## AlTa₄C₃ MAX phase, Mg substitutional on Ta (6-fold site), 12.5% Mg
r2SCAN+SOC results
D(E) averaged from about 0.4 eV below to about 0.4 eV above EF: 0.238 states/eV per atom

## Pd₂PtTe₄Se₂ [No. 8], Cl substitutional on Se (next to 3 Pd), 1 in 6
LAK results
remark: doubtful: the average over energy may be far from the value at the Fermi level itself, and can even change the other way
D(E) averaged from about 0.4 eV below to about 0.4 eV above EF: 0.361 states/eV per atom

## ordered PdSe₀.₇₅S₁.₂₅ [No. 156]
r2SCAN+D3(BJ) results
D(E) averaged from about 0.4 eV below to about 0.4 eV above EF: 0.331 states/eV per atom
E_mix (ref. PdSe₂ and PdS₂, both P3̄m1): 4.001 meV atom⁻¹

## LaCaN₄ [No. 5]
GGA-PBEsol results
D(E) averaged from about 0.4 eV below to about 0.4 eV above EF: 0.448 states/eV per atom

## ordered La₂Y₂Sn₁.₅Ge₀.₅O [No. 38]
GGA-PBEsol results
D(E) averaged from about 0.4 eV below to about 0.4 eV above EF: 0.786 states/eV per atom
E_mix (ref. La₂Y₂Sn₂O and La₂Y₂Ge₂O, both I4/mmm): 6.158 meV atom⁻¹

## ZnV₂N [No. 166]
WC results
D(E) averaged from about 0.4 eV below to about 0.4 eV above EF: 0.696 states/eV per atom

## PtTa [No. 51]
r²SCAN results
D(E) averaged from about 0.4 eV below to about 0.4 eV above EF: 0.721 states/eV per atom

## AlPt₃Y₂Si₄ [No. 115], Sc substitutional on Y, 1 in 8
HSE12s results
D(E) averaged from about 0.4 eV below to about 0.4 eV above EF: 0.228 states/eV per atom

## Cu₄AuZr [No. 216], neutral Cu-on-Zr antisite, 24-atom cell
vdW-DF2 results
D(E) averaged from about 0.4 eV below to about 0.4 eV above EF: 0.481 states/eV per atom

## CuCa₂Ge₂ [No. 12], Ta substitutional on Ca (11-fold site), 1 in 12
GGA-PBEsol results
D(E) averaged from about 0.4 eV below to about 0.4 eV above EF: 0.341 states/eV per atom

## CuPt₇ [No. 225], Pb substitutional on Cu, 1 in 4
HISS results
D(E) averaged from about 0.4 eV below to about 0.4 eV above EF: 0.770 states/eV per atom

## vanadium aluminum carbide MAX phase, Hf substitutional on vanadium, 1 in 16
optB86b-vdW results
D(E) averaged from about 0.4 eV below to about 0.4 eV above EF: 0.551 states/eV per atom